Within RPBE//rev-vdW-DF2, the reaction Al(EtCp)Cl2* → AlCl2* + (EtCp)* on Al/Ru-terminated RuAl(110) (remark: this method puts whole depositions too far uphill; an adsorbate's ring lies on the surface, and has nearly left its metal) is found to have a ΔE of reaction with adsorbates at infinite separation of -0.28 eV. CHCHCCHCHCHO* + O* -> CHCHCCHCHCO* + OH* on Rh (100) was studied in optB88-vdW//rev-vdW-DF2 (remark: not checked against measurements), where its ΔE of reaction with adsorbates at infinite separation equals -0.49 eV. Within rev-vdW-DF2 on r2SCAN+rVV10 geometries, the reaction Si-O + HCl → Si-Cl + H-O of one molecule with one Si-O bond in amorphous HfSiO4 (at one 1.65 Å bond picked as typical, with the attacked Si bonded to 4 O, and the leaving O to 1 Si and 2 Hf at angles of 95° and 127° to the bond) (remark: the same calculation in r2SCAN+rVV10 missed its lab check on reaction energies; a learned potential made the glass; other bonds change too; the search is unsure in glasses with a metal; the molecule splits at another bond first) is found to have an E(product) − E(empty glass) − E(free molecule) of 1.18 eV. Within r2SCAN+rVV10//rev-vdW-DF2, the reaction C2H5* → CH3CH* + H* on Ir(100) (remark: not checked against measurements) is found to have a ΔE of reaction with adsorbates at infinite separation of -0.60 eV. the reaction CH2NH* → CH2* + NH* on Co/Si-terminated CoSi2(110) was studied in r2SCAN+rVV10//rev-vdW-DF2 (remark: not checked against measurements), where its ΔE of reaction with adsorbates at infinite separation equals -0.91 eV. the reaction AlH(CH3)2Cl* → Al(CH3)2Cl* + H* on Al/Cu-terminated θ-CuAl2(101) was studied in r2SCAN+rVV10//rev-vdW-DF2 (remark: this method puts whole depositions too far uphill; a bond is so stretched that an adsorbate may be little more than its pieces), where its ΔE of reaction with adsorbates at infinite separation equals -0.19 eV. The reaction O-H* + O-AlMe(OiPr)* → (O)2Al(OiPr)* + CH4 (later ligand exchange; following O-H* + AlMe2(OiPr) → O-AlMe(OiPr)* + CH4; the grafted Al is bonded to one O and one OH of the surface) on hydroxylated α-Al2O3(0001) with 15.3 bridging OH/nm² (lateral cell area of 1.37 nm²) was studied in HSE06-D3(BJ)//r2SCAN+rVV10 (remark: not checked against measurements), where its reaction energy to separated products at the most favourable site found equals -1.30 eV. The etch step (*CH2)2(*O)SiF + CH3F(g) → (*CH2)2SiF2 + *OCH3 (CH3F breaking the Si-O back bond; CH2 in place of two of the site's O neighbours) on α-cristobalite SiO2(101) surface with 4.9 single silanols/nm² (1.63 nm² slab model) was studied in rev-vdW-DF2//r2SCAN+rVV10 (remark: not checked against measurements), where its E(product) − E(separated reactants) equals 0.60 eV.